Simulation summary

r2SCAN+rVV10 on rev-vdW-DF2 geometries predicts that an ordered monolayer of the carboxylic acid C9H18O2 (R-COOH → RCOO* + ½ H2, R = octyl) on clean NiAl(110) (molecular coverage 3.46 nm⁻², 2 per periodic cell) (remark: this kind of calculation missed its lab check; such changes were mostly too negative) has a change in work function on coating of -1.73 eV.
optB88-vdW on rev-vdW-DF2 geometries predicts that an ordered monolayer of the phosphonic acid C18H39O3P (R-PO(OH)2 → RPO3* + H2, R = octadecyl) on bare Au(111) (3.92 molecules per nm², 2 per cell) (remark: this kind of calculation missed its lab check; such changes were mostly too negative; noisy by about 0.05 eV; without the herringbone reconstruction) has a change in work function on coating of 0.08 eV.
BEEF-vdW on rev-vdW-DF2 geometries predicts that an ordered monolayer of the phosphonic acid C6H7O3P (R-PO(OH)2 → RPO3H* + H*, R = phenyl, H* on a surface anion) on uncoated rutile-phase SnO2(110) (molecular coverage 4.66 nm⁻², 2 per periodic cell) (remark: this kind of calculation missed its lab check; sensitive to the slab's thickness; such changes were mostly too negative; not every molecule is bonded to the surface; protons moved, so the layer isn't quite the equation's product) has a change in work function on coating (the step in the vacuum level, with no band bending) of -2.35 eV.
BEEF-vdW on rev-vdW-DF2 geometries gives an ordered monolayer of the sulfonic acid C4H10O3S (R-SO3H → RSO3* + ½ H2, R = butyl) on bare Cu(100) surface (molecular coverage 4.51 nm⁻², 2 per periodic cell) (remark: this kind of calculation missed its lab check; such changes were mostly too negative) a change in work function on coating of -1.01 eV.
optB88-vdW on rev-vdW-DF2 geometries gives an ordered monolayer of the alcohol C10H5F17O (R-OH → RO* + H*, R = 1H,1H,2H,2H-perfluorodecyl, H* on a surface anion) on adsorbate-free hexagonal-phase La2O3(0001) (molecular coverage 2.49 nm⁻², 1 per periodic cell) (remark: this kind of calculation missed its lab check; such changes were mostly too negative; includes a rearrangement of the surface) a change in work function on coating (the step in the vacuum level, with no band bending) of -1.10 eV.
BEEF-vdW on rev-vdW-DF2 geometries predicts that an ordered monolayer of the phosphonic acid C8H19O3P (R-PO(OH)2 → RPO3H* + ½ H2, R = octyl) on bare Rh(111) (4.02 molecules per nm², 1 per cell) (remark: this kind of calculation missed its lab check; such changes were mostly too negative) has a change in work function on coating of -1.43 eV.
BEEF-vdW on rev-vdW-DF2 geometries predicts that an ordered monolayer of the phosphonic acid C11H26NO3P (R-PO(OH)2 → RPO3H* + ½ H2, R = 11-aminoundecyl) on bare Al(111) surface (molecular coverage 4.15 nm⁻², 2 per periodic cell) (remark: this kind of calculation missed its lab check; such changes were mostly too negative; a thicker slab binds a little more weakly) has a change in work function on coating of -2.04 eV.
rev-vdW-DF2 gives an ordered monolayer of the phosphonic acid C12H11O3P (R-PO(OH)2 → RPO3H* + ½ H2, R = biphenyl-4-yl) on bare Ta(110) surface (molecular coverage 3.72 nm⁻², 2 per periodic cell) (remark: this kind of calculation missed its lab check; such changes were mostly too negative) a change in work function on coating of -2.35 eV.
r2SCAN+rVV10 on rev-vdW-DF2 geometries gives an ordered monolayer of the sulfonic acid C6H6O3S (R-SO3H → RSO3* + ½ H2, R = phenyl) on bare Co(0001) surface (molecular coverage 3.17 nm⁻², 1 per periodic cell) (remark: this kind of calculation missed its lab check; such changes were mostly too negative) a change in work function on coating of -0.65 eV.
optB88-vdW on rev-vdW-DF2 geometries gives an ordered monolayer of the carboxylic acid C7HF5O2 (R-COOH → RCOO* + ½ H2, R = pentafluorophenyl) on bare Ni(111) surface (molecular coverage 2.75 nm⁻², 1 per periodic cell) (remark: this kind of calculation missed its lab check; such changes were mostly too negative; noisy by about 0.05 eV) a change in work function on coating of 0.22 eV.
r2SCAN+rVV10 on rev-vdW-DF2 geometries gives an ordered monolayer of the alcohol C12H26O (R-OH → RO* + ½ H2, R = dodecyl) on bare Ir(111) (3.93 molecules per nm², 1 per cell) (remark: this kind of calculation missed its lab check; such changes were mostly too negative) a change in work function on coating of -1.25 eV.
r2SCAN+rVV10 on rev-vdW-DF2 geometries predicts that an ordered monolayer of the carboxylic acid C11H5F17O2 (R-COOH → RCOO* + H*, R = 1H,1H,2H,2H-perfluorodecyl, H* on a surface anion) on bare tetragonal SrTiO3(001), SrO-ended (3.3 molecules per nm², 1 per cell) (remark: this kind of calculation missed its lab check; such changes were mostly too negative) has a change in work function on coating (the step in the vacuum level, with no band bending) of 3.43 eV.